Simulation summary

We ran r²SCAN+rVV10 on TlAgSr2I6 (No. 146) and found that its band centre from the valence band top (filled shells, I 5p) is -1.82 eV.